Simulation summary

According to PBEsol, orthorhombic Ni₂In₃ in #71 (remark: without LO-TO splitting) has a highest optical phonon frequency at Γ of 227 cm-1.